{"formula": "MnS2", "sg": "R-3m", "measured": "MnS2 (Pa-3): ordered moment = 5 μB (for Mn, 4.2 K)", "xc": "OFR2", "largest spin moment on one atom [μB]": 2.986}
{"formula": "keatite (SiO2)", "measured": "SiO2 (amorphous, fused silica): band gap = 9.0 eV (298 K)", "xc": "hybrid DFT (HSE06)", "calculated widest gap near the Fermi level [eV]": 7.556, "calculated gap between filled and empty levels [eV]": 7.556}
{"formula": "FeCuCa2O3Se(100) surface", "sg": "P4/nmm", "case": "3.8 Å film", "xc": "HSE03", "calculated band gap [eV]": 0.00}
{"formula": "AlSiO3", "case": "(10-10) film, about 8 Å thick (on the ordered crystal's own axes), with Se for the outermost O", "xc": "DFT (PBEsol)", "mean distance to the nearest neighbour [Å]": 1.837, "height between the outermost atoms [Å]": 8.365, "distance from a replaced site to the nearest atom of the rest of the film [Å]": 2.287}
{"formula": "CrGe2", "sg": "Pnma", "case": "(001) surface, 8.2 Å film", "xc": "DFT (LDA)", "remark": "doubtful: it includes the strain energy of another functional's geometry", "surface energy [J/m2]": 2.21}
{"formula": "Ga2Pt2ScCa(11-20) surface", "sg": "P-3m1", "case": "6.6 Å film", "xc": "hybrid DFT (HSE06)", "calculated band gap [eV]": 0.00}
{"formula": "NiFePd2Co6", "sg": "Amm2", "xc": "DFT (LDA)", "net moment [μB/atom]": 1.34}
{"formula": "WSn3Cd3O12", "sg": "R3", "case": "neutral Cd-on-Sn antisite defect, 38-atom cell", "xc": "BEEF-vdW", "net spin moment of the cell [μB]": 2, "largest spin moment on one atom [μB]": 0.326}
{"formula": "In2Se", "sg": "P-3m1", "case": "(11-20) surface, 8.1 Å film", "xc": "DFT (r2SCAN)", "work function [eV]": 3.92}
{"formula": "In8P7As", "sg": "Pmmm", "case": "neutral In vacancy (site 3 of 4), 32-atom cell", "xc": "DFT (r2SCAN)", "mean outward shift of the defect site's first shell of neighbours [Å]": 0.134, "largest shift of a host atom [Å]": 0.181}
{"formula": "GaZr3N(110) surface", "sg": "Cmcm", "case": "12.9 Å film", "xc": "DFT (LDA)", "density of states within about 0.2 eV of the Fermi level [states/eV per atom]": 0.788}
{"formula": "Ni3CoFe", "sg": "R3m", "xc": "PET-OMat-S (machine-learned potential)", "energy of formation [eV/atom]": -0.01}
{"formula": "CuPdSr2As2", "sg": "P-6m2", "case": "La substitutional on Sr, 1 in 8", "xc": "hybrid DFT (HSE06)", "remark": "doubtful", "density of states within about 0.4 eV of the Fermi level [states/eV per atom]": 0.129}
{"formula": "GaNiMgSr", "sg": "R3m", "case": "La substitutional on Sr, 1 in 8", "xc": "DFT (r2SCAN)", "lattice constant a [Å]": 4.270, "lattice constant c [Å]": 17.62, "mean distance from the doped site to its 11 nearest neighbours [Å]": 3.347, "change in volume per atom [%]": -0.377}
{"formula": "CoFe3Ta2(10-10) surface", "sg": "P6_3/mmc", "case": "8.1 Å film", "xc": "DFT (r2SCAN)", "net moment [μB/atom]": 1.46}
{"formula": "Cr2NiAg2Se6", "sg": "C2/m", "xc": "DFT (PBEsol)", "density of states within about 0.4 eV of the Fermi level [states/eV per atom]": 0.435, "largest spin moment on one atom [μB]": 2.691}
{"formula": "Al6PAs5(010) surface", "sg": "Cm", "case": "12.0 Å film", "xc": "DFT (PBEsol)", "ionization energy [eV]": 5.41}
{"formula": "Zr3SiGe2", "sg": "C2/c", "xc": "hybrid DFT (HSE06)", "remark": "doubtful: it includes the strain energy of another functional's geometry", "energy of formation [eV/atom]": -0.94}
{"formula": "KB2SbO6", "sg": "R-3", "case": "P substitutional on Sb, 1 in 4", "xc": "HISS", "calculated widest gap near the Fermi level [eV]": 6.870, "calculated gap between filled and empty levels [eV]": 6.870}
{"formula": "ZrHfK2O6", "sg": "Cm", "xc": "DFT (r2SCAN)", "shear modulus (Hill average) [GPa]": 47.26, "Young's modulus (Hill average) [GPa]": 124.1, "energy of mixing from KHfO3 and KZrO3 in the C2/m structure [meV/atom]": -0.050, "Poisson's ratio (Hill average)": 0.313, "longitudinal speed of sound in a polycrystal [km/s]": 5.805, "transverse speed of sound in a polycrystal [km/s]": 3.031}
{"formula": "Pt3SrP", "sg": "C2/m", "case": "K substitutional on Sr, 1 in 6", "xc": "r²SCAN+rVV10+SOC", "remark": "doubtful: it includes the strain energy of another functional's geometry", "substitution energy [eV]": 2.36}
{"formula": "Cs5HF4(110) surface", "sg": "I4/m", "case": "20.1 Å film", "xc": "hybrid DFT (HSE06)", "calculated smallest direct gap [eV]": 3.684}
{"formula": "SnRa2(110) surface", "sg": "Fm-3m", "case": "9.0 Å film", "xc": "hybrid DFT (HSE06)", "remark": "doubtful: this k-mesh is coarse for a metal", "work function [eV]": 2.89}
{"formula": "Zn2Hg2Cd3S7", "sg": "R3m", "xc": "PET-OMat-S (machine-learned potential)", "elastic constant C44 [GPa]": 17.16, "Poisson's ratio (Hill average)": 0.341}
{"formula": "orthorhombic NbSrO3(100) surface", "case": "5.7 Å film", "xc": "HISS", "work function [eV]": 2.35}
{"formula": "IrFe2(110) surface", "sg": "C2/m", "case": "7.9 Å film", "xc": "HISS", "remark": "doubtful: it includes the strain energy of another functional's geometry", "surface energy [J/m2]": 2.26}
{"formula": "Ba3Si2GeO9", "sg": "R-3m", "xc": "DFT (LDA)", "remark": "doubtful: the cell and its end members may not have kept one structure", "energy of mixing from BaSiO3 and BaGeO3 in the R-3m structure [meV/atom]": 29.40}
{"formula": "InCoTi2(100) surface", "sg": "C2/m", "case": "18.5 Å film", "xc": "hybrid DFT (HSE06)", "work function [eV]": 2.97}
{"formula": "Y8Ge5Te", "sg": "I-4", "case": "neutral Y-on-Ge antisite defect (site 1 of 2), 28-atom cell", "xc": "rev-vdW-DF2", "density of states within about 0.4 eV of the Fermi level [states/eV per atom]": 0.804}
{"formula": "AlGa3Sc2N6", "sg": "C2/m", "case": "C substitutional on N (next to 2 Al, 1 Ga and 3 Sc), 1 in 18", "xc": "DFT (PBEsol)", "calculated widest gap near the Fermi level [eV]": 1.344, "calculated gap between filled and empty levels [eV]": 0.000}
{"formula": "Sr6Sb3O2", "sg": "I4/mmm", "xc": "HISS", "calculated band gap [eV]": 0.00}
{"formula": "Sn3TeSe3", "sg": "P2_1/m", "xc": "optB86b-vdW", "density of states within about 0.4 eV of the Fermi level [states/eV per atom]": 0.381}